First-principles data

monoclinic hafnium oxide, Ca(Hf)-S(O), charge +1, spin 1/2, on the O site with 3 Hf at a mean 2.08 Å, about C1 symmetry, nucleus: O with 1 S at 2.09 Å and 3 Hf at 2.15 to 2.20 Å, 2.09 Å from the atom with the most spin | HSE (remark: this charge is never the stable one) | principal ¹⁷O hyperfine value (smallest in size) -16.6 MHz | principal ¹⁷O hyperfine value (middle in size) -17.5 MHz | principal ¹⁷O hyperfine value (largest in size) -136 MHz | core-polarization part of the isotropic ¹⁷O hyperfine coupling 33.5 MHz
m-zirconia, La(Zr)-N(O), charge -1, spin 1/2, on the O site with 4 Zr at a mean 2.21 Å, about C1 symmetry, nucleus: O with 3 Zr at 2.05 to 2.13 Å, 2.83 Å from the atom with the most spin | HSE (remark: this charge is never the stable one) | principal ¹⁷O hyperfine value (smallest in size) -1.36 MHz | principal ¹⁷O hyperfine value (middle in size) -1.50 MHz | principal ¹⁷O hyperfine value (largest in size) -8.73 MHz | core-polarization part of the isotropic ¹⁷O hyperfine coupling 1.72 MHz
HfZrO4 in Pc, Al on Hf's site next to interstitial H, polar orthorhombic phase, Hf and Zr in alternate (001) planes, charge -1, spin 1/2, about C1 symmetry, nucleus: O with 2 Hf at 2.03 to 2.16 Å and 1 Zr at 2.12 Å, 3.52 Å from the atom with the most spin | HSE (remark: this charge is never the stable one) | principal ¹⁷O hyperfine value (smallest in size) -17.0 MHz | principal ¹⁷O hyperfine value (middle in size) -17.1 MHz | principal ¹⁷O hyperfine value (largest in size) -26.5 MHz | core-polarization part of the isotropic ¹⁷O hyperfine coupling 2.11 MHz
α-Al2O3 in R-3c, Zn on Al's site next to a vacancy of O, charge 0, spin 1/2, about C1 symmetry, nucleus: O with 4 Al at 1.87 to 1.98 Å, 3.9 Å from the atom with the most spin | HSE | principal ¹⁷O hyperfine value (smallest in size) -18.5 MHz | principal ¹⁷O hyperfine value (middle in size) -18.5 MHz | principal ¹⁷O hyperfine value (largest in size) -32.2 MHz | core-polarization part of the isotropic ¹⁷O hyperfine coupling 3.20 MHz
α-quartz silica in P3_221, trigonal, C(Si)-S(O), charge -1, spin 1/2, about C1 symmetry, nucleus: O with 1 C at 1.33 Å and 1 Si at 1.60 Å, 1.33 Å from the atom with the most spin | HSE (remark: a lower, rearranged state exists) | principal ¹⁷O hyperfine value (smallest in size) -56.2 MHz | principal ¹⁷O hyperfine value (middle in size) -57.0 MHz | principal ¹⁷O hyperfine value (largest in size) -98.8 MHz | core-polarization part of the isotropic ¹⁷O hyperfine coupling 8.92 MHz
hafnon (hafnium silicate), N(O)-Si(Hf), charge 0, spin 1/2, about Cs symmetry, nucleus: O with 1 Si at 1.63 Å and 2 Hf at 2.11 to 2.27 Å, 2.92 Å from the atom with the most spin, mean of 2 alike | HSE | principal ¹⁷O hyperfine value (smallest in size) -1.96 MHz | principal ¹⁷O hyperfine value (middle in size) -2.05 MHz | principal ¹⁷O hyperfine value (largest in size) -9.73 MHz | core-polarization part of the isotropic ¹⁷O hyperfine coupling 1.84 MHz
β-gallium oxide, Ca(Ga)-V(O), charge 0, spin 1/2, on the O site with 3 Ga at a mean 1.91 Å and the Ga site with 6 O at a mean 2.00 Å, about C1 symmetry, nucleus: O with 4 Ga at 1.86 to 2.07 Å, 1.86 Å from the atom with the most spin | HSE (remark: this charge is never the stable one) | principal ¹⁷O hyperfine value (smallest in size) -27.0 MHz | principal ¹⁷O hyperfine value (middle in size) -27.3 MHz | principal ¹⁷O hyperfine value (largest in size) -48.8 MHz | core-polarization part of the isotropic ¹⁷O hyperfine coupling 5.33 MHz